Calculated properties

hexagonal La2O3, Ge_La-V_La, charge -1, spin 1/2, about C1 symmetry, nucleus: Ge with 4 O at 1.76 to 1.79 Å, part of the defect, 3.37 Å from the atom with the most spin by DD-PBE0 on HSE06 geometries (remark: this charge is never the stable one; the isotropic part lacks core polarization) => ⁷³Ge isotropic HF parameter a 2.29 MHz, ⁷³Ge axial hyperfine parameter b (defined by A∥ = a + 2b) -0.09 MHz